Computed values

Crystal  Space group  System  Theory  Remark  Result
CoNi5 (001) surface  P2/m  6.0-Å-thick slab  r²SCAN  -  work function 4.84 eV
PtPd3Se8  C2/m  neutral Se interstitial, 36-atom cell  r²SCAN+rVV10  -  largest shift of a host atom 2.322 Å
HfTiGe2Se8  I-4  -  HSE06  -  density of states within about 0.4 eV of the Fermi level 0.154 states/eV per atom
Ag2CdSnS2Se2  P1  -  PET-OMAD-S (machine-learned potential)  -  shear modulus (Hill average) 13.41 GPa; Young's modulus (Hill average) 37.04 GPa; highest zone-centre vibration of the computed cell 326.0 cm⁻¹; Poisson's ratio (Hill average) 0.381; longitudinal speed of sound in a polycrystal 3.578 km/s; transverse speed of sound in a polycrystal 1.567 km/s
FeCo2NiSe6  R3  Mn dopant on a Co site (MnCo) (site 2 of 2), substitution level 1/6  HSE06  -  density of states within about 0.4 eV of the Fermi level 0.263 states/eV per atom; spin polarisation near the Fermi level 47.73 %; net spin moment of the cell 10.89 μB; largest spin moment on one atom 4.126 μB
Cu3AsSe4  I-42m  Co substituting for As, 1 in 4  PBEsol  -  substitution energy -0.01 eV
Mn2Pt5Zn (100) surface  Pbam  5.4-Å-thick slab  HSE06  doubtful  density of states within about 0.2 eV of the Fermi level 0.325 states/eV per atom
Al5GaPAs2Sb3  Cm  -  PBEsol  -  mean electron mass 0.10 electron masses
Ta2MoSe4Te2  P3m1  neutral Ta vacancy (VTa) (site 1 of 2), supercell size: 36 atoms  rVV10  doubtful: the cells may differ in a second way, such as a distortion that only some of them made, so their differences needn't come from the stated change  density of states within about 0.4 eV of the Fermi level 0.603 states/eV per atom
BaMnRhAs2  I-4m2  -  r²SCAN  -  density of states within about 0.4 eV of the Fermi level 0.578 states/eV per atom; spin polarisation near the Fermi level 32.26 %; largest spin moment on one atom 3.395 μB
La4IrPdTe2  P2/m  -  vdW-DF2  -  density of states within about 0.4 eV of the Fermi level 0.657 states/eV per atom
BiMnSe3  P21/m  -  mBEEF  doubtful: it includes the strain energy of another functional's geometry  energy of formation -0.31 eV per atom